Calculated properties

Formula & Space group & Theory & Remark & Energy of mixing ΔE$_{mix}$ (reference states: In$_4$PAs$_2$Sb and Ga$_4$PAs$_2$Sb, both in space group Pmm2) [meV atom⁻¹] \\
\hline
monoclinic GaIn$_3$PAs$_2$Sb & Pm & PBE & doubtful: it includes the strain energy of another functional's geometry & 8.981 \\